Crystal; System; Functional; Remark; net number of Ru atoms deposited per unit area per cycle at 300 °C [atoms/nm²]; net number of Ru atoms deposited per unit area per cycle at 400 °C [atoms/nm²]
Ru thermal ALD on Ru(10-15) with Ru(Me-amd)2(CO)2 as the precursor and NH3 as the co-reactant; doses: 10 Pa for 2 s then 100 Pa for 10 s, with 5 s purges, Me-amd: N,N'-dimethylacetamidinate; a mean-field microkinetic model on RPBE//rev-vdW-DF2 (worse than guessing on published processes); "this model missed its lab check; every site acts as a step edge in the model; the precursor already loosens a ligand as it lands; the model has no sink for the precursor's carbon, so any that stays limits growth; self-limited growth; growth that counts as self-limited may still rise with the dose"; 3.3; 7.8